First-principles data

Calculations on Cd substituting for Si at the Lomer dislocation in Si (silicon) [No. 227] (Burgers vector 1/2⟨110⟩, line along ⟨110⟩, glide plane (001), core structure: 5/7 ring, one defect per 15.4 Å of line) with DFT (r2SCAN) (remark: this method missed its lab check; the crystal between the cell's cores is strongly sheared) yield a binding energy to the dislocation (positive if they attract, charge -1) of 1.77 eV and a binding energy to the dislocation (positive if they attract, charge -2) of 1.91 eV.
With HSE06 on r2SCAN geometries, we obtain for Si_i at the 90° C-core Shockley partial in the basal plane of SiC (silicon carbide) [No. 186] (4H polytype, Burgers vector 1/3⟨1-100⟩, line along ⟨11-20⟩, glide plane (0001), core structure: glide set, with the single-period reconstruction, one defect per 12.3 Å of line) (remark: the same calculation in r2SCAN missed its lab check in Si; may include the metastable core's own relaxation) a binding energy to the dislocation (positive if they attract, Fermi level at mid-gap, charge 0 at the core and +2 in the bulk) of 6.02 eV and a binding energy to the dislocation (positive if they attract, charge 0) of 7.21 eV.